First-principles data

AlP (F-43m) with Zn replacing 1.56% of the Al atoms (3.8×10²⁰ cm⁻³), periodic dopant array, charge state q = 0, cell fixed to the undoped r2SCAN lattice, local symmetry -43m / r²SCAN (remark: not checked against measurements) / mean bond distance between the zinc atom and its first neighbours 2.374 Å / deviation of the zinc position from the ideal site 0.00 Å / mean NN distance d_NN of the replaced atom (undoped host) 2.372 Å